First-principles data

Q: What does GGA-PBEsol give for the (311) surface plane of Cu3Au-type MnPt3 (5.8 Å thick film)?
A: The density of states within about 0.2 eV of the Fermi level is 1.065 states/eV per atom, the spin polarisation near the Fermi level is 15.27 % and the largest spin moment on one atom is 3.996 μB.

Task: estimate the vdW-DF2 result for Pt substituting for Pd in VPd3 (Pm-3m) (1 in 24).
Answer: density of states within about 0.4 eV of the Fermi level 1.053 states/eV per atom, spin polarisation near the Fermi level 71.92 % and largest spin moment on one atom 1.346 μB

Q: What does GGA-PBEsol give for a Pt(Ni) center (site 1 of 3) in Zr8Ni3Au (#21) (substituted fraction x = 1/9)?
A: The density of states within about 0.4 eV of the Fermi level is 1.160 states/eV per atom.

Task: estimate the r2SCAN meta-GGA result for a Pt(Al)^{0} center (next to 8 Rh) in Rh3PtAl4 (#123) (32-site supercell).
Answer: mean outward shift of the defect site's first shell of neighbours 0.080 Å and largest shift of a host atom 0.111 Å

Q: What does HISS give for the (101) surface of Fe8Si (I4/mmm) (6.2 Å film)?
A: The net magnetic moment is 2.6 μB per atom.

Task: estimate the r2SCAN meta-GGA result for a V(As)^{0} center (site 3 of 7) in InGa4Al2As7 (#160) (42-site supercell) (remark: doubtful: the moment doesn't fit the electron count, so bands are partly filled on this k-mesh).
Answer: net spin moment of the cell 0.875 μB and largest spin moment on one atom 0.096 μB

Task: estimate the PET-OMat-S (machine-learned potential) result for the (001) surface of VNbO4 (C2/m) (12.5 Å film).
Answer: surface energy 0.7 J/m²

Q: What does r2SCAN meta-GGA give for a K(La) center in La3Ru2 (#167) (substituted fraction x = 1/18)?
A: The lattice constant a is 7.331 Å, the lattice constant c is 18.57 Å, the mean distance from the doped site to its 4 nearest neighbours is 3.392 Å and the change in volume per atom is 0.872 %.

Task: estimate the PET-MAD-S 1.6 (machine-learned potential) result for the (001) surface plane of SrGeN2 (#14) (13.1 Å thick film).
Answer: surface energy 1.3 J/m²

Task: estimate the r2SCAN meta-GGA result for a V(Sb)^{0} center in Ga4PAs2Sb (#38) (32-site supercell).
Answer: mean outward shift of the defect site's first shell of neighbours -0.291 Å and largest shift of a host atom 0.671 Å

Task: estimate the SevenNet-0 (machine-learned potential) result for a V(O)^{0} center (site 3 of 3) in LiBa5Nb4O15 (#166) (25-site supercell, all Δμ = 0 relative to the elemental phases).
Answer: formation energy 5.7 eV

Task: estimate the SCAN+rVV10 result for a (100)-oriented film of FePt8 (~8 Å thick ({110} of the parent cubic lattice)).
Answer: density of states within about 0.2 eV of the Fermi level 0.972 states/eV per atom, spin polarisation near the Fermi level -8.61 % and largest spin moment on one atom 3.506 μB

Q: What does TM give for a F(i)^{0} center in BaLaNO (#26) (32-site supercell, all Δμ = 0 relative to the elemental phases) (remark: doubtful: it includes the strain energy of another functional's geometry)?
A: The formation energy is -4.6 eV.

Task: estimate the HSE06 hybrid DFT result for the (001) surface plane of Nb2O2F3 (#15) (5.4 Å thick film) (remark: doubtful: it includes the strain energy of another functional's geometry).
Answer: surface energy 1.1 J/m²

Task: estimate the HSE06 hybrid DFT result for an Au(Rh) center (next to 5 Pt and 7 Rh) in Rh7Pt5 (#12) (substituted fraction x = 1/21).
Answer: density of states within about 0.4 eV of the Fermi level 1.086 states/eV per atom

Task: estimate the r2SCAN+SOC result for the (110) surface plane of orthorhombic PtSi (9.1 Å thick film) (remark: doubtful: it includes the strain energy of another functional's geometry).
Answer: surface energy 1.5 J/m²